According to VASP (PBE), arsenic in the (001) face of silicon at +4 percent strain with the bromine chemical potential set to Δμ = −0.46 eV has a surface energy of 0.712 J/m², a clearing potential of -0.990 eV, a mean surface stress of -0.0479 N/m and a distance to a phase boundary of 0.46 eV.